When Os at an interstitial site (Os_i) in Si (silicon) (charge 0, spin 1, about Td symmetry, nucleus: Si with 4 Si at 2.36 Å, 6.08 Å from the atom with the most spin, mean of 24 alike) is calculated with DD-PBE0 on HSE06 geometries (remark: the isotropic part lacks core polarization), the isotropic ²⁹Si hyperfine parameter A_iso is -1.90 MHz and the ²⁹Si anisotropic hyperfine parameter b (with A∥ = a + 2b) is -0.37 MHz.